Computed values

formula  space group  system  functional  remark  result
AuZn5Ga4  R-3m  -  HSE06  -  density of states within about 0.2 eV of the Fermi level 0.249 states/eV per atom
epsilon1-Cu3Ge  -  +2% biaxial strain in (001), no Poisson relaxation  LDA  -  density of states within about 0.2 eV of the Fermi level 0.268 states/eV per atom
TaCo2Al5  I4/mmm  under 6 GPa  HSE06  -  density of states within about 0.2 eV of the Fermi level 0.096 states/eV per atom
LaSb  Pm-3m  using the LaAs cell parameters  MS0  -  density of states within about 0.2 eV of the Fermi level 0.802 states/eV per atom; mean Fermi velocity 4.071 10⁵ m/s
Pb2FeTaO6  P4/mmm  -  r2SCAN  not the ground state  density of states within about 0.2 eV of the Fermi level 0.107 states/eV per atom; spin polarisation near the Fermi level -62.61 %
Rb2KHg3Bi2  R-3m  on the lattice of Rb2KAu3Bi2  HSE06  -  density of states within about 0.2 eV of the Fermi level 0.567 states/eV per atom
Re6CoNi  P-6m2  using the Cu6CoNi cell parameters  SCAN  -  density of states within about 0.2 eV of the Fermi level 0.721 states/eV per atom
cubic Laves phase PuAl2  -  -  HSE06  not the ground state  density of states within about 0.2 eV of the Fermi level 0.627 states/eV per atom; spin polarisation near the Fermi level 56.92 %; largest spin moment on one atom 5.267 μB
L12 Pt3Sn  Pm-3m  +2% uniaxial strain along [111]  r2SCAN-L  -  density of states within about 0.2 eV of the Fermi level 0.305 states/eV per atom; mean Fermi velocity 2.889 10⁵ m/s; energy relative to the unstrained cell 3.547 meV/atom; uniaxial stress, positive in tension 3.502 GPa
MoRuCo  Amm2  -  LDA  -  density of states within about 0.2 eV of the Fermi level 1.006 states/eV per atom
LuPt2Al2  P4/nmm  -1% axial strain in the [110] direction  PBEsol  -  density of states within about 0.2 eV of the Fermi level 0.453 states/eV per atom; energy relative to the unstrained cell 0.868 meV/atom; uniaxial stress, positive in tension -1.621 GPa
BaBiF6  C2/m  -  MS-PBEl  -  density of states within about 0.2 eV of the Fermi level 0.448 states/eV per atom